First-principles data

AgInTeS (space group Cc); HSE06; theoretical energy band gap: 1.1 eV
C19H15N2P (space group P-1); HSE06; theoretical smallest direct band-gap energy E_g,dir: 3.74 eV; theoretical band gap including spin-orbit coupling: 3.70 eV
MgZr4SnC2 (space group P-6m2); r2SCAN; hyperbolic window width: 0.00 eV; mean imaginary part of the interband dielectric function from 800 to 2500 nm: 30
CrCo7 (space group Fm-3m); r2SCAN; theoretical energy band gap: 0.0 eV
C19H18ClNO (space group P-1); r2SCAN+rVV10; effective mass of electrons at an angle of 6° to the crystallographic a axis: 6.7 mₑ; electron effective mass at 12° from the normal to the ac plane: 27 mₑ
Sb2Te2Se (space group Pnma); r2SCAN+rVV10; mean Bader basin volume V_Bader of Sb: 26.9 Å3; mean Bader basin volume V_Bader of Te: 41.2 Å3; mean Bader basin volume V_Bader of Se: 34.8 Å3
Li2ScO2F (space group Pmmn); r2SCAN; average Bader charge of Li: 0.91 e; average Bader charge of Sc: 2.04 e; average Bader charge of O: -1.46 e; average Bader charge of F: -0.93 e
MgNi4Rh (space group F-43m); r2SCAN + spin-orbit coupling; m_orb(Ni) for M ∥ a: 0.039 μB; m_orb(Rh) for M ∥ a: 0.088 μB
Sc3Zr3RuTe2 (space group P-62m); r2SCAN; E_f: -0.7 eV per atom
Sr3CdTa2O9 (space group C2); r2SCAN; hole mass along an axis tilted 14° from [10−1]: 1.7 mₑ; m_h* along b: 1.8 mₑ; hole mass along an axis tilted 3° from [101]: 3.3 mₑ
Hf2CoGa (space group P2_1/m); r2SCAN; Drude plasma frequency: 2.32 eV; square root of the mean-square Fermi velocity: 2.70 ×10⁵ m/s; electrical resistivity times electron MFP: 26.5 ×10⁻¹⁶ Ω m²; smallest principal plasma frequency: 2.11 eV; plasma frequency along the direction where it is highest: 2.51 eV; resistivity scaling figure of merit ρλ for the best axis: 23.3 ×10⁻¹⁶ Ω m²
Pu2OBr8 (space group Immm); r2SCAN+rVV10 shifted to the HSE06 gap; refractive index at 589 nm for light polarized along a: 1.87; n (E ∥ b, λ = 589 nm): 2.33; refractive index at 589 nm for light polarized along c: 2.03
RaPbCl4 (space group P4/mmm); r2SCAN+rVV10; Pb–Cl nearest-neighbor distance: 3.06 Å; Ra–Cl nearest-neighbor distance: 3.20 Å
CoPdAs (space group P4/nmm); r2SCAN; imaginary dielectric function ε_2 (interband only) at 0.5 eV: 36; imaginary dielectric function ε_2 (interband only) at 0.75 eV: 38; imaginary dielectric function ε_2 (interband only) at 1 eV: 33; imaginary dielectric function ε_2 (interband only) at 1.25 eV: 32; imaginary dielectric function ε_2 (interband only) at 1.5 eV: 28; imaginary dielectric function ε_2 (interband only) at 2 eV: 18
Pd5Bi2 (space group Cccm); r2SCAN; unscreened Drude plasma energy: 3.64 eV; smallest principal Drude plasma energy ħω_p: 3.15 eV; plasmonic quality factor −ε_1/ε_2 at 633 nm: 0.27; opaque-surface solar absorptance α_sol: 36 %; luminous transmittance T_lum for a 10 nm thin film: 20 %; hyperbolic window width: 0.00 eV
CuMg2AlSe4 (space group I-42m); r2SCAN; m_n* parallel to the (001) plane: 0.19 mₑ; electron effective mass along c: 0.20 mₑ
BaAu2Zn9 (space group I41/amd); r2SCAN; hyperbolic window width: 0.00 eV; mean imaginary part of the interband dielectric function from 800 to 2500 nm: 52
Ta6FeAs2 (space group P-62m); r2SCAN (remark: With all its spins parallel, the crystal lies 0.99 meV per spin above this order in r2SCAN, which is far less than in the model. So its spins don't follow the model, and none of these values can be relied on); average iron spin moment with its induced spin polarisation included: 0.32 μB
Sn3AsSCl (space group P2_1/m), 119Sn Mössbauer spectroscopy; r2SCAN+rVV10; mean isomer shift δ with respect to CaSnO3 or SnO2: 3.28 mm/s
Yb5Pb3 (space group P6_3/mcm); r2SCAN; real relative permittivity (n² − k²) at 633 nm: 6.0; imaginary part of the dielectric function at 633 nm: 16
Ca2Mn3CuGe4 (space group P-4m2); r2SCAN + spin-orbit coupling; MAE/V: 0.17 MJ/m³; magnetic anisotropy ΔE: 0.066 meV per magnetic atom; μ₀H_a: 1.7 T; dimensionless magnetic hardness (κ): 1.85; upper limit of the energy product: 12 kJ/m³; spin-only magnetisation: 0.25 T
C13H16I2N4O (space group P-1); r2SCAN+rVV10; 2p orbital population per C atom (occupied states): 2.6; C 2p-band center vs. VBM (occupied states): -5.95 eV; 1s orbital population per H atom (occupied states): 0.6; H 1s-band center vs. VBM (occupied states): -6.59 eV; 2p orbital population per O atom (occupied states): 4.6; O 2p-band center vs. VBM (occupied states): -3.92 eV
LaZnAsN (space group P6_3mc); r2SCAN; absolute value of the nuclear quadrupole coupling constant of zinc: 20.1 MHz; highest ν_NQR(Zn): 6.02 MHz; EFG tensor eigenvalue V_zz for As: -15.1 ×10²¹ V/m²; asymmetry parameter of the electric field gradient at As: 0.00; absolute value of the nuclear quadrupole coupling constant of arsenic: 113 MHz; highest ν_NQR(As): 56.6 MHz
MgRhGe (space group Pnma); r2SCAN; imaginary dielectric function ε_2 (interband only) at 0.5 eV: 46; imaginary dielectric function ε_2 (interband only) at 0.75 eV: 23; imaginary dielectric function ε_2 (interband only) at 1 eV: 17; imaginary dielectric function ε_2 (interband only) at 1.25 eV: 25; imaginary dielectric function ε_2 (interband only) at 1.5 eV: 30; imaginary dielectric function ε_2 (interband only) at 2 eV: 16